First-principles data

formula & symmetry & functional & remark & highest zone-center phonon [cm-1] \\
\hline
Co2Ni & I41/amd & MEAM (force field) & without LO-TO splitting & 307 \\
tetragonal MnFe2Al3 intermetallic & P4/mmm & PET-OMat-S (machine-learned potential) & without LO-TO splitting & 342 \\
orthorhombic CaMgIn intermetallic & Pnma & PBEsol & without LO-TO splitting & 226 \\
orthorhombic ScTi2N3 (scandium titanium nitride) & Immm & PET-MAD-S 1.6 (machine-learned potential) & without LO-TO splitting & 586 \\
tetragonal Ti2MoFe intermetallic & P4/mmm & PET-OMat-S (machine-learned potential) & without LO-TO splitting & 309 \\
tetragonal LaRhPdP2 (lanthanum rhodium palladium phosphide) & P4/nmm & PET-OMAD-S (machine-learned potential) & without LO-TO splitting & 339 \\
tetragonal Co3GaAl2 intermetallic & P4/mmm & MACE-MPA-0 (machine-learned potential) & without LO-TO splitting & 359 \\
monoclinic Rb2CaBr4 (rubidium calcium bromide) & C2/m & PET-MAD-S 1.6 (machine-learned potential) & without LO-TO splitting & 203 \\
CaPt2Ga2 & P4/nmm & PET-MAD-S 1.6 (machine-learned potential) & without LO-TO splitting & 225 \\
tetragonal FeCo2Ni intermetallic & P4mm & PET-OMat-S (machine-learned potential) & without LO-TO splitting & 275 \\
orthorhombic NbAu2 intermetallic & Cmcm & PBEsol & without LO-TO splitting & 202 \\
HfNb2Ga2 & P4/mbm & PET-OMAD-S (machine-learned potential) & without LO-TO splitting & 287 \\
tetragonal TiNb7 intermetallic & I4/mmm & PBEsol & without LO-TO splitting & 228 \\
orthorhombic Pb2CdTe3 (lead cadmium telluride) & Immm & PBEsol & without LO-TO splitting & 114 \\
monoclinic MnPd10 intermetallic & C2/m & SevenNet-l3i5 (machine-learned potential) & without LO-TO splitting & 200 \\
monoclinic B1 Br3 Cl2 Sc4 & C2/m & MACE-MPA-0 (machine-learned potential) & without LO-TO splitting & 514 \\